DFT results

Within LAK on r2SCAN geometries, an O atom (bonded to 1 In and 3 Zn; 3.51 Å from the defect) at an O vacancy holding one H (charge -1; as H on metal; the missing O was bonded to 1 Ga and 3 Zn; nearest metals Zn at 2.0 Å, Ga at 2.0 Å, In at 2.1 Å, Zn at 2.8 Å and Ga at 2.9 Å) in a-InGaZnO4 (cooling rate 3 K/ps) (remark: such values missed their lab check; a learned potential made the glass; metals trap two of the electrons, and in HSE06 such forms are almost never as stable as charge +1) is found to have a C_Q(¹⁷O) of 3.77 MHz.